barium zirconium lead oxide (Ba2ZrPbO6) in P4/mmm, no. 123, +1.2% equibiaxial strain in (001) by DFT-PBEsol -> mean electron mass 0.20 m_e
lanthanum yttrium aluminum oxide (LaYAl2O6) in I-42m, no. 121, [001] axis strained uniaxially by -1% by RPBE -> calculated band gap 3.85 eV
Hf2VCN2 in Imm2 by WC (remark: not the ground state; doubtful) -> density of states within about 0.2 eV of the Fermi level 0.484 states/eV per atom
CdCl2-type NiCl2 in R-3m, -4.5% biaxial strain in the (0001) plane by PBE+D3(BJ) -> net moment 0.67 μB/atom
neodymium zinc silicide (NdZn2Si2) in I4/mmm, no. 139 by DFT (LDA) -> calculated band gap 0.00 eV
Si2C3 in Imma, no. 74 by DFT-PBEsol (remark: doubtful: the k-mesh, or the interpolation on it, may be too coarse) -> density of states within about 0.2 eV of the Fermi level 0.245 states/eV per atom
3C-SiC, P = 5 GPa by PW91 -> calculated band gap 1.39 eV; vs experiment: SiC (3C, F-43m) at ambient pressure: band gap = 2.2 eV (298 K)
Sn3HfSe6S2, sheet, both in-plane lattice constants changed by -1.5% by DFT-PBEsol (remark: doubtful: the gap is so narrow that the bands may be inverted) -> hole mass (harmonic mean over directions) 0.406 m_e